{"formula": "TaNiSi", "sg": "F-43m", "xc": "LAK", "volume [Å³/atom]": 15.3}
{"formula": "Zr2PtNiSi4", "sg": "Pm", "case": "-2% biaxial strain in the (001) plane", "xc": "PET-OMat-S (machine-learned potential)", "volume [Å³/atom]": 15.0}